scalar-relativistic CCSD(T) gives the Si–Kr pair (neutral atoms, isolated) (lowest state found, E(AB) − E(A) − E(B)) (remark: not checked against measurements) an interaction energy at a separation of 1.1 Å of 74.54 eV, an interaction energy at a separation of 1.2 Å of 51.31 eV, an interaction energy at a separation of 1.3 Å of 35.02 eV, an interaction energy at a separation of 1.4 Å of 23.82 eV, an interaction energy at a separation of 1.5 Å of 16.19 eV and an interaction energy at a separation of 1.6 Å of 11.03 eV.
scalar-relativistic CCSD(T) gives the Cr–Nb pair (neutral atoms, isolated) (lowest state found, E(AB) − E(A) − E(B)) (remark: not checked against measurements) an interaction energy at a separation of 2 Å of -2.011 eV.